Calculated properties

[HSE06] Zr4AuGaN2 in P-6m2, (11-20) surface, 8.1 Å film: density of states within about 0.2 eV of the Fermi level = 0.460 states/eV per atom
[HSE06] RhZn, (110) slab, approx. thickness 10 Å, Ag instead of the outermost Rh: density of states within about 0.2 eV of the Fermi level = 0.334 states/eV per atom
[v2-sregTM] Ni3CuAl2 in P4/mmm, no. 123: density of states within about 0.2 eV of the Fermi level = 0.509 states/eV per atom
[r2SCAN] Y2Ni2Sn in Immm, no. 71, (010) face, 11.1 Å thick film: density of states within about 0.2 eV of the Fermi level = 0.671 states/eV per atom
[LDA] Mg4ZrAg5 in P4/mmm, no. 123, (110) face, 4.5 Å thick film: density of states within about 0.2 eV of the Fermi level = 0.760 states/eV per atom
[MS1] LaAuSi in P-6m2, no. 187, (11-20) face, 8.6 Å thick film: density of states within about 0.2 eV of the Fermi level = 0.554 states/eV per atom
[PBEsol] NaSmSe2 in R-3m, (11-20) surface, 8.4 Å film: density of states within about 0.2 eV of the Fermi level = 2.162 states/eV per atom, spin polarisation near the Fermi level = 99.07 %, largest spin moment on one atom = 5.371 μB
[HSE06] TiNb2Mo in Fm-3m, no. 225, (110) face, 9.1 Å thick film: density of states within about 0.2 eV of the Fermi level = 1.080 states/eV per atom
[r2SCAN+D3(BJ)] NbSn2PtS8 in P2/m, no. 10, 2D form, 1 ML (remark: doubtful): density of states within about 0.2 eV of the Fermi level = 0.290 states/eV per atom
[HSE06] Pd7CuAs2 in I4/mmm, no. 139, (100) face, 5.9 Å thick film: density of states within about 0.2 eV of the Fermi level = 0.270 states/eV per atom
[r2SCAN] WTaAs3 in C2/m, (100) surface, 11.0 Å film: density of states within about 0.2 eV of the Fermi level = 0.529 states/eV per atom
[vdW-DF-C09] manganese(II) nitride, (101) slab, approx. thickness 11 Å, Co instead of the outermost Mn: density of states within about 0.2 eV of the Fermi level = 0.921 states/eV per atom, spin polarisation near the Fermi level = 17.11 %, largest spin moment on one atom = 2.266 μB